At the RPBE//rev-vdW-DF2 level, *Al(C₂H₅)₂F → *Al(C₂H₅)₂ + *F on RuAl(100) (Al-terminated) (remark: this method puts whole depositions too far uphill) shows a ΔE_rxn (species adsorbed separately) of 0.61 eV.

At the PBEsol level, the band of the umbrella of SiH3 bonded to O (one mode per cell) at the reacting site before the step O-H* + O-SiH3* → (O)2SiH2* + H2 (earlier: SiH3(NiPr2) binds at O-H and loses NiPr2 as HNiPr2) on amorphous SiO2 with 4.1 OH per nm² (1.5 nm² cell) (remark: not checked against measurements; one small patch, and a learned potential made the glass; rough, from few k-points) shows an infrared intensity per cell, sum of the two in-plane polarizations of 39 km/mol.

At the PBEsol + dilute-defect thermodynamics level, V(Al) in Pd₂Al₃ (P3̄m1) (the 1a Al site) (remark: not checked against measurements) shows an effective defect formation energy in the stoichiometric compound at low temperature of 2.02 eV.

At the LAK on r²SCAN geometries level, an O atom (bonded to 2 In and 1 Ga at 1.82 to 2.08 Å) in amorphous indium gallium zinc oxide with an atomic ratio of In:Ga:Zn = 4:1:1 (defect-free, quenched sample 2) (remark: such values missed their lab check; a learned potential made the glass) shows an oxygen-17 quadrupolar coupling C_Q of 3.53 MHz.

According to r²SCAN+rVV10, the removal of one surface atom as SiH2(g) on initially bare Si(100), with buckled dimers (p(2×2)), after adsorbing 10.2 H per nm² (1.18 nm² cell) (remark: not checked against measurements; a rebuilt layer, which a real surface needn't reach; an upper bound) has an energy cost of removal at the easiest site found, with any ligands abstracted from the surface of 4.84 eV.

At the ωB97M-V//ωB97X-D3(BJ) level, gaseous Ru(C2H4)(CO) (name: carbonyl(ethylene)ruthenium) (remark: a ground state's spin is unsure) shows a multiplicity of the most stable spin state of 1.

At the LAK on r²SCAN geometries level, an O atom (neighbours Ga at 1.82 Å (which has 3 O), Ga at 1.87 Å (5 O), Ga at 1.89 Å (5 O); 3.2 Å from the defect) at an O vacancy (charge +1; the missing O was bonded to 3 Ga; nearest metals Ga at 1.8 Å, Ga at 1.9 Å, Ga at 2.2 Å, Ga at 3.4 Å and Ga at 3.5 Å) in am-Ga₂O₃ (remark: not checked against measurements; a learned potential made the glass; this form is never the stable one in HSE06) shows an isotropic ¹⁷O hyperfine constant a_iso of -49.6 MHz, a smallest-magnitude principal component of the oxygen-17 hyperfine interaction of -41.5 MHz, an intermediate-magnitude principal value of the ¹⁷O hyperfine tensor of -41.6 MHz and a principal ¹⁷O hyperfine coupling constant of largest magnitude of -65.6 MHz.

According to binary-encounter-Bethe (BEB) theory on Hartree-Fock orbitals with an ωB97M-V threshold, gaseous AlCl(NMe3) (name: chloro(trimethylamine)aluminium) (remark: not checked against measurements) has a maximum total ionisation cross section by electron impact of 16.9 Å² and an E(σ_max) for electron-impact ionization of 68 eV.

According to rev-vdW-DF2, the H-transfer step from adsorbed CH₂NH to the Mo(321) surface, CH₂NH* → CHNH* + H* (remark: not checked against measurements) has a ΔE_rxn (species adsorbed separately) of -0.46 eV.

According to B2GP-PLYP-D3(BJ)//ωB97X-D3(BJ), the gas-phase dissociative ionization e⁻ + Ir(iPr-amd)(CO) → Ir(iPr-amd) + CO⁺ + 2 e⁻ (iPr-amd: N,N'-diisopropylacetamidinato) (remark: not checked against measurements) has a thermochemical onset at 0 K of 17.41 eV.

According to ωB97M-V//ωB97X-D3(BJ), the gas-phase dissociation W(PH3)⁻ (rearranged) → W⁻ + PH3 (remark: not checked against measurements; includes a large, rough spin-orbit shift) has a dissociation energy (T = 0 K) of 2.06 eV.

According to r²SCAN+rVV10, 1H-MoSe₂ monolayer, free-standing, with one top-side Se point vacancy and one Ta atom (where it lands from above) has a Bader charge of Ta of 0.84 e, a site-projected moment of Ta (Hirshfeld scheme) of 0.59 Bohr magnetons, a net spin moment of 1 Bohr magnetons, a r_min(Ta–Mo) of 2.56 angstrom and a r_min(Ta–Se) of 2.87 angstrom.

At the LC-ωPBE-D3(BJ)/SMD//B3LYP-D4 level, the aqueous cleavage of the Si-O bond of Si(OH)2-O in the ring Si(OH)2O(SiH2O)2 (a cluster model of strained SiO2) by water (3 further explicit waters, in pure water, associative path) (remark: this method missed its lab check; in ωB97M-V/SMD it lies below a neighboring minimum, so is no barrier from that side) shows a ΔG‡ of TS2 (2 H transfers) measured from the separated reactants at 25 °C of 74.1 kJ/mol and a ΔG(TS3, Si–O cleavage + H transfer) vs. separated reactants at 25 °C of 79.1 kJ/mol.

At the PBE0-D3(BJ) level, gaseous [Hf(OMe)4]2 shows a magnitude of the dipole moment of 0.06 D, a highest occupied molecular orbital eigenvalue, ε_HOMO of -7.34 eV, a calculated frontier orbital energy gap of 7.05 eV, a zero-point correction of 873.7 kJ/mol, a S° at T = 298 K of 877 J/(mol K) and a wavenumber of the strongest IR-active mode in the harmonic approximation of 1210 cm-1.

At the HSE06 on r²SCAN geometries level, an O atom (bonded to 1 In and 2 Ga; 3.76 Å from the defect) at an O vacancy (charge +2; the missing O was bonded to 1 In, 1 Ga and 1 Zn; nearest metals Zn at 2.0 Å, In at 2.3 Å, Ga at 2.9 Å, Zn at 3.2 Å and Ga at 3.3 Å) in low-density non-crystalline InGaZnO₄ (mass density 4.75 g/cm³) (remark: such values missed their lab check; a learned potential made the glass) shows an oxygen-17 quadrupolar coupling C_Q of 4.59 MHz.

According to PBE0-D3(BJ)//ωB97X-D3(BJ), gaseous HC3N (name: cyanoacetylene) (remark: not checked against measurements) has a vertical detachment energy (VDE) of the anion of 1.38 eV.

According to PBEsol + Boltzmann transport with a constant mean free path, Ba₃Hg₁₀In (Immm) (r2SCAN structure, axes a < b < c) (remark: the same calculation in r2SCAN missed its lab check; a component's sign depends on the scattering that is assumed) has an ordinary Hall coefficient for B ∥ a and ωcτ ≪ 1 at 295 K (RH < 0 for electrons) of 0.847 ×10⁻¹⁰ m³/C, an ordinary RH (B ∥ b, B → 0, 295 K) of 1.69 ×10⁻¹⁰ m³/C, an ordinary Hall resistivity per unit field ρH/B at 295 K for weak B along c (negative for electron-like conduction) of -2.60 ×10⁻¹⁰ m³/C and an ordinary ⟨RH⟩ (295 K, B → 0, orientation average) of -0.023 ×10⁻¹⁰ m³/C.

According to RPBE ΔSCF on r²SCAN+rVV10 geometries, an O atom (bonded to H and C, and to Ti of the surface) of intact adsorbed acetylacetone (enol) on clean C54-TiSi₂(001) (coverage 0.64 per nm²) (remark: its lab check passed, but had no case like this; the thin slab distorts; the surface is metastable, as it has a lower form) has an O 1s BE (vs. EF, one-point calibration to experiment) of 533.19 eV.

According to r²SCAN-D4//ωB97X-D3(BJ), the gas-phase dissociative ionization e⁻ + CF3CF=CH2 → CF3 + CH2=CF⁺ + 2 e⁻ (parent molecule: 2,3,3,3-tetrafluoropropene) has a thermochemical onset at 0 K of 13.09 eV.

According to PBEsol ΔSCF on r²SCAN+rVV10 geometries, a surface Cu atom (bonded to 9 Cu, and to P of the adsorbate; 0.1 Å above the adsorbate-free surface's top heavy atom) beside intact adsorbed PH3 on bare Cu(111) surface (coverage 1.14 per nm²) (remark: its lab check passed, but had no case like this) has a Cu 2p3/2 BE (vs. EF, one-point calibration to experiment) of 933.17 eV and a Cu 2p3/2 CLS relative to the substrate component of 0.36 eV.

According to PBEsol ΔSCF on r²SCAN geometries, V(O) in MgO (charge 0, atom: O with 6 Mg at 2.10 to 2.11 Å, 3.0 Å from the defect) (remark: such values missed their lab check) has an O 1s core-level shift relative to the perfect crystal of -0.10 eV.

According to HSE06 + Boltzmann transport with a constant mean free path, Zr₇As₄ (C2/m) (r2SCAN structure, axes b < c < a) (remark: not checked against measurements) has a transverse ordinary magnetoresistance Δρ/ρ0 (three-axis mean, B × mean free path = 100 T·nm) of 4.0 %, a transverse ordinary magnetoresistance Δρ/ρ0 (three-axis mean, B × mean free path = 1000 T·nm) of 88 %, a longitudinal orbital MR (three-axis average, field × mean free path = 100 T nm) of 2.2 % and a longitudinal orbital MR (three-axis average, field × mean free path = 1000 T nm) of 41 %.

At the r²SCAN-D4//ωB97X-D3(BJ) level, the gas-phase dissociation GeCl(NMe2)2 → GeCl(NMe2) + NMe2 (remark: not checked against measurements) shows a bond cleavage energy at 0 K of 0.90 eV.

According to ωB97X-D3(BJ), the product complex of the gas-phase ligand exchange TaBr5 + AlI3 → TaBr4I + AlBrI2 (singlet) has a S − S(separated reactants) at 298 K and 1 bar of -172.3 J/(mol K), a length of the additional Br-Al bond between the two reactants of 2.38 angstrom, an order of the additional bromine-aluminum bond between the two reacting species from Mayer analysis of 0.73 and a Hirshfeld charge of the first reactant fragment of 0.08 e.